Calculated properties

With PBEsol on HSE06 bands with spin–orbit coupling, we obtain for 1T-hafnium(IV) sulfide (space group P-3m1) an isotropically averaged electron mobility μ_e at room temperature of 29.17 cm²/(V s), a μ_n (⊥ c, T = 300 K) of 37.53 cm²/(V s), a c-axis component of the electron mobility tensor at room temperature of 12.47 cm²/(V s), an electron mobility μ_e in the loading direction at room temperature of 37.53 cm²/(V s), an electron mobility μ_e at room temperature averaged over directions normal to the stress axis of 25.00 cm²/(V s) and a directionally averaged hole mobility at room temperature of 21.81 cm²/(V s).
Calculations on the calcium strontium antimonide CaSr2Sb2 (space group P-3m1) with PBEsol on HSE06 bands with spin–orbit coupling yield an isotropically averaged electron mobility μ_e at room temperature of 98.90 cm²/(V s), a μ_n (⊥ c, T = 300 K) of 93.28 cm²/(V s), a c-axis component of the electron mobility tensor at room temperature of 110.2 cm²/(V s), a directionally averaged hole mobility at room temperature of 84.57 cm²/(V s), a μ_h in the basal plane at room temperature of 39.20 cm²/(V s) and a mobility of holes in the c direction at room temperature of 175.3 cm²/(V s).
With PBEsol on HSE06 bands with spin–orbit coupling, we obtain for the calcium cadmium oxide CaCdO2 (space group R-3m) an isotropically averaged electron mobility μ_e at room temperature of 198.8 cm²/(V s), a μ_n (⊥ c, T = 300 K) of 195.6 cm²/(V s) and a c-axis component of the electron mobility tensor at room temperature of 205.3 cm²/(V s).
Calculations on the beryllium osmium silicide BeOsSi (space group I4mm) with PBEsol on HSE06 bands with spin–orbit coupling yield an isotropically averaged electron mobility μ_e at room temperature of 222.5 cm²/(V s), a μ_n (⊥ c, T = 300 K) of 170.5 cm²/(V s), a c-axis component of the electron mobility tensor at room temperature of 326.4 cm²/(V s), a directionally averaged hole mobility at room temperature of 572.9 cm²/(V s), a μ_h in the basal plane at room temperature of 408.4 cm²/(V s) and a mobility of holes in the c direction at room temperature of 902.1 cm²/(V s).